Simulation summary

## Ga single atom + 2 V_Se2 (adjacent columns) in free-standing 1H-WSe2 monolayer, where it lands, in a periodic sheet of 77 atoms
HSE06+rVV10 on r2SCAN+rVV10 geometries results
energy of the highest occupied state referenced to the atom-side vacuum level: -5.40 eV
LUMO level, with the atom-side vacuum level as zero: -4.49 eV

## single Sr atom on suspended 1H-MoS2 monolayer with a 21.8° 5-7 tilt grain boundary having S-S bonds, where it lands, in a periodic sheet of 120 atoms
r2SCAN+rVV10 results
remark: the cell has a second, opposite boundary; the spin state depends on the k-mesh
energy of the highest occupied state referenced to the atom-side vacuum level: -4.77 eV
LUMO level, with the atom-side vacuum level as zero: -4.71 eV

## one Pb atom on free-standing monolayer 1H-MoS2 with O in place of both S atoms of one column, where it lands, in a periodic sheet of 81 atoms
r2SCAN+rVV10 results
energy of the highest occupied state referenced to the atom-side vacuum level: -4.38 eV
LUMO level, with the atom-side vacuum level as zero: -4.23 eV

## one niobium atom on an unsupported GaSe monolayer with one selenium vacancy on the upper side, where it lands from above, in a periodic sheet of 63 atoms
r2SCAN+rVV10 results
energy of the highest occupied state referenced to the atom-side vacuum level: -5.31 eV
LUMO level, with the atom-side vacuum level as zero: -4.10 eV